First-principles data

Compound	Symmetry	Case	Theory	Remark	Result
c-boron arsenide	-	B-site Mn, using elemental reference phases for the atomic chemical potentials	r²SCAN with HSE06 band edges	not checked against measurements	defect formation enthalpy with the Fermi energy at midgap 2.37 eV; favored charge state for the Fermi level at the gap center 0.00 e
free-standing single-layer hexagonal BN	-	one impact of a neutral 35 eV Ar atom, incident along the normal, aimed at a point 0.1 Å from the highest B atom, on a line that passes 0.10 Å from B at the top and 1.38 Å from N at the top, slab at 0 K	r²SCAN molecular dynamics	not checked against measurements; one trajectory, not a mean	number of broken bonds remaining in the slab 0.00
shorted metal-ferroelectric-metal structure of Pca2_1 Hf$_{0.5}$Zr$_{0.5}$O$_2$(001) with W(110) as top and bottom electrodes	-	8 cation planes thick, ordered alloy, bcc W strained to fit the film, abrupt single-domain model, polarization counted from cubic fluorite, with Sr in place of all the outermost cations and 1 O removed for each outermost cation at its top interface, polarized away from the top interface, planes counted from the interface that the polarization points away from	r²SCAN+rVV10	not checked against measurements	cation–anion polar displacement along the film normal in cation plane 2 0.84 Å; cation–anion polar displacement along the film normal in cation plane 3 0.33 Å; cation–anion polar displacement along the film normal in cation plane 4 0.33 Å; cation–anion polar displacement along the film normal in cation plane 5 0.33 Å; cation–anion polar displacement along the film normal in cation plane 6 0.34 Å; cation–anion polar displacement along the film normal in cation plane 7 0.34 Å
conversion of adsorbed H$_2$O and adsorbed fluorine into adsorbed HF and adsorbed OH on Pt(111)	-	-	harmonic transition-state theory on r²SCAN+rVV10//rev-vdW-DF2	the same calculation in rev-vdW-DF2 missed its lab check on barriers; a lower minimum lies just before the saddle; the saddle is mainly another motion than the bond's breaking	200 °C forward rate constant per site at unit coverages, log10(k/s⁻¹) 12.3; 300 °C forward rate constant per site at unit coverages, log10(k/s⁻¹) 12.2; 400 °C forward rate constant per site at unit coverages, log10(k/s⁻¹) 12.0
dissociation step *CHCHCCHCHCHCO → *CHCHCHCCHCH + *CO on the (100) facet of Rh	-	-	rev-vdW-DF2	this method missed its lab check	forward activation barrier from the adsorbed reactant 0.88 eV
fluorinated monoclinic HfO$_2$($\bar{1}$11) surface (18.3 F/nm²)	-	surface Hf atom (bonded to 3 O and 4 F, and to O of the adsorbate; 2.1 Å below the adsorbate-free surface's top heavy atom) beside intact adsorbed H2O, adsorbate coverage of 0.76 per nm²	PBEsol ΔSCF on r²SCAN+rVV10 geometries	its lab check passed, but had no case like this; the surface is metastable, as it has a lower form; its calibration, in a metal, may not carry over; a bond of the surface opens; less sure for a transition metal in a compound	Hf 4f7/2 BE (vs. E$_{vac}$ of the adsorbate-free surface, one-point calibration to experiment) 24.34 eV
Al/P co-substituted HfO$_2$ (monoclinic, P21/c) with cation fractions of 9.38% and 9.38%, respectively	-	fully relaxed, single Hf$_{26}$Al$_3$P$_3$O$_{64}$ SQS	hybrid DFT (HSE06)	not checked against measurements	shortest pseudocubic lattice parameter 5.060 Å; intermediate pseudocubic lattice parameter 5.184 Å; longest pseudocubic lattice parameter 5.349 Å
Sb on W's site in amorphous Ta40W35Si25	-	mean over sites	PBEsol on r²SCAN geometries	not checked against measurements; a learned potential made the glass; only 1 site gave a value; sites were chosen for an easy hop of the host's atom	binding energy to a neighboring W vacancy (positive = attractive) 0.27 eV
individual palladium atom on a bare (0001)-oriented alpha-Al$_2$O$_3$ substrate	-	-	transition-state theory on PBEsol with r²SCAN+rVV10's prefactor	the same calculation in r2SCAN+rVV10 missed its lab check on barriers	adatom hop rate per path along the easy diffusion direction at 25 °C 3.5e+07 s⁻¹; adatom hop rate per path along the easy diffusion direction at 100 °C 3.4e+08 s⁻¹; adatom hop rate per path along the easy diffusion direction at 250 °C 4.5e+09 s⁻¹; adatom hop rate per path along the easy diffusion direction at 400 °C 1.9e+10 s⁻¹
interstitial O near the interface of HfO2/SiO2 on Si(110)	-	1.1 Å into the amorphous HfO2 from interface 3, the second interface of SiO2 with HfO2, bonded to 3 Hf + 1 O at charge 0, bonded to 2 Hf at charge -2	hybrid DFT (HSE06)	one site in one model; one charge is only metastable; its depth differs with its charge; this method missed its lab check	thermodynamic charge-state transition energy (-1/-2) from the top of the silicon valence band -0.66 eV; separation of the Si conduction-band bottom from the -1/-2 charge-state transition level, E$_{CBM}$ − ε 1.79 eV; defect level (-1/-2) above E$_V$ of a-HfO$_2$ 1.96 eV; trap level (-1/-2) below E$_C$ of a-HfO$_2$ 3.59 eV; defect level (-1/-2) above E$_V$ of a-SiO$_2$ 2.58 eV; trap level (-1/-2) below E$_C$ of a-SiO$_2$ 4.89 eV
reaction Sc(cyclo[C(CH2)CHCHCHCH])(MeCp)* → Sc(MeCp)* + cyclo[C(CH2)CHCHCHCH]* on Sc/Si-terminated ScSi(010) (axes c < a < b)	-	-	rev-vdW-DF2	this method missed its lab check; DFT didn't follow the whole path	forward activation barrier from the adsorbed reactant 1.62 eV
production of PF$_3$⁻ plus Cr(CO)$_5$ by dissociative attachment of a free electron to vapor-phase Cr(CO)$_5$(PF$_3$)	-	-	ωB97M-V//ωB97X-D3(BJ)	not checked against measurements	minimum energy thermochemically required for the reaction at 0 K 2.02 eV
beta-Si$_3$N$_4$ (0001) (clean surface)	-	F atom (bonded to C; F-C 1.31 Å) of intact adsorbed octafluorocyclobutane, adsorbate coverage of 0.67 per nm²	r²SCAN on r²SCAN+rVV10 geometries	the surface is metastable, as it has a lower form; at best metastable, as a reacted form is lower	Bader atomic charge q(F) in the electronic ground state -0.65 e; Q$_{Bader}$ of F (final state, incl. core-hole charge) 0.06 e; number of electrons gained by the adsorbate on core-hole formation from Bader analysis, which overestimates the charge transfer 0.11
a-In–Ga–Zn–O with cation ratio In:Ga:Zn = 2:1:3	-	O atom (bonded to 2 In and 2 Zn; 2.54 Å from the defect) at two interstitial H from a split H2 (charge 0; as one H on metal and a hydroxyl; the metals nearest to either H are Zn at 1.7 Å, Zn at 1.8 Å, Zn at 2.2 Å, In at 2.6 Å and In at 2.8 Å)	DFT (r2SCAN)	such values missed their lab check; a learned potential made the glass	¹⁷O quadrupole coupling constant (C_Q) 1.95 MHz; asymmetry η$_Q$ of the quadrupole coupling tensor 0.64
monoclinic zirconium oxide	P2$_1$/c	Zr-site Ir, charge 0, spin 1/2, about C1 symmetry, nucleus: O with 3 Zr at 2.08 to 2.15 Å, 2.77 Å from the atom with the most spin	r²SCAN on HSE06 geometries	in a test radical the isotropic part was over 25% off the all-electron value	isotropic part of the ¹⁷O hyperfine tensor -18.7 MHz; electron–nuclear dipolar coupling constant T for ¹⁷O (A∥ = A$_{iso}$ + 2T) -7.07 MHz
clean Re(0001)	-	ordered monolayer of the phosphonic acid C12H27O3P (R-PO(OH)2 → RPO3H* + ½ H2, R = dodecyl), areal density 3.81 nm⁻², 1-molecule supercell	rev-vdW-DF2	this kind of calculation missed its lab check; such tilts were far too large	chain tilt θ$_t$ away from the perpendicular to the surface 49 deg